compound & space group & case & theory & remark & result \\
\hline
SrCaMg2Cu4 & P4/mmm & -2% uniaxial strain along [100] & DFT (PBEsol) & - & calculated band gap Eg 0.00 eV \\
Nb2MoS4Se2 & P-6m2 & - & r2SCAN+rVV10 & - & ρ_calc 5.123 g/cm³; average nearest-neighbor distance ⟨dNN⟩ 2.492 Å; a-axis lattice constant 3.329 Å; c-axis length 19.18 Å; mean bond length between the Nb site and its 6 nearest neighbours 2.473 Å \\
Co2Pt & No. 164 & (0001) in-plane biaxial strain of -1% & MEAM (force field) & - & energy difference ΔE with respect to the unstrained lattice 3.286 meV per atom; average in-plane stress (tensile positive) -4.240 GPa \\
Hf4AuAsO2 & No. 187 & - & MACE-MPA-0 (machine-learned potential) & - & polycrystalline shear modulus in the Voigt-Reuss-Hill approximation 36.41 GPa; Hill Young's modulus EH 100.5 GPa; C11 161.0 GPa; C12 113.9 GPa; C13 131.3 GPa; C33 208.8 GPa \\
ordered HgS0.5Se0.5 & No. 141 & - & MACE-MPA-0 (machine-learned potential) & without LO-TO splitting & highest optical phonon frequency at Γ 197 cm-1 \\
Mo3Rh4Ni & No. 35 & - & r2SCAN meta-GGA & - & ρ_calc 11.17 g/cm³; average nearest-neighbor distance ⟨dNN⟩ 2.616 Å; a-axis lattice constant 5.426 Å; cell parameter along the b axis 7.552 Å; c-axis length 5.501 Å; mean bond length between the Ni site and its 12 nearest neighbours 2.702 Å \\
Sr2CuSb & No. 225 & - & r2SCAN meta-GGA & - & ρ_calc 4.959 g/cm³; average nearest-neighbor distance ⟨dNN⟩ 3.397 Å; a-axis lattice constant 7.846 Å; mean bond length between the Cu site and its 8 nearest neighbours 3.397 Å \\
Sr3HfTiO7 & No. 107 & - & revTPSS & doubtful: it includes the strain energy of another functional's geometry & E_f -3.20 eV/atom \\
NaLiGeTeO6 & No. 146 & (0001) in-plane biaxial strain of +2% & DFT (PBEsol) & - & average volume per atom 12.1 A^3/atom \\
KGa6 & No. 221 & - & DFT-LDA & - & E_f 0.10 eV/atom \\
Mg5Pt6Al & No. 71 & - & DFT (PBEsol) & - & average volume per atom 15.1 A^3/atom \\
KUCuS3 & No. 63 & uniaxially strained by +1.5% along [001] & r2SCAN meta-GGA & - & calculated band gap Eg 0.00 eV \\
W2CoCuAl4 & No. 166 & - & SevenNet-0 (machine-learned potential) & - & E_f -0.09 eV/atom \\
UNiSn2 & P4/nmm & - & HSE06 hybrid DFT & not the ground state & magnetization M 0.54 μB per atom \\
Cr3Al4 & I4/mmm & -1.6% biaxial strain in the (001) plane & DFT-LDA & - & density of states within about 0.2 eV of the Fermi energy 0.541 states/eV per atom; degree of spin polarisation around EF -6.87 %; maximum spin magnetic moment on a single atom 1.577 μ_B \\
Mo3S3Se2Te & No. 8 & - & rev-vdW-DF2 & - & average volume per atom 20.0 A^3/atom \\
LiAg2TaSe4 & No. 16 & - & SevenNet-0 (machine-learned potential) & - & ΔE relative to the P-42m configuration 69.44 meV per atom \\
ordered RbTe0.75Se0.25 & No. 6 & - & PET-OMat-S (machine-learned potential) & - & polycrystalline shear modulus in the Voigt-Reuss-Hill approximation 5.74 GPa; Hill Young's modulus EH 14.59 GPa; VRH Poisson's ratio 0.271; aggregate compressional wave velocity VP 2.109 km s⁻¹; polycrystalline shear wave velocity 1.183 km s⁻¹; Debye temperature (elastic) 114.0 K \\
FeSi-type CrGe & - & - & DFT (PBEsol) & - & E_f -0.05 eV/atom \\
Al4GaNP4 & No. 44 & uniaxially strained by +2% along [001] & PBEsol+D3(BJ) & - & conduction-band effective mass 0.19 m_e \\
TiPdGe & No. 189 & uniaxially strained by +0.8% along [0001] & HSE12s & - & calculated band gap Eg 0.00 eV \\
MgIr2Ga2 & No. 127 & - & r2SCAN meta-GGA & - & density of states within about 0.2 eV of the Fermi energy 0.236 states/eV per atom \\
Ta2Al3Ti2 & R-3m & - & r2SCAN meta-GGA & - & calculated band gap Eg 0.00 eV \\
Mn6CN2 & No. 162 & at 10 GPa & PBEsol+DMFT & - & largest paramagnetic-state d-shell local moment at long times 1.233 μ_B; maximum instantaneous local moment of a d shell 2.323 μ_B; ratio of the quasiparticle effective mass to the band mass 2.728 \\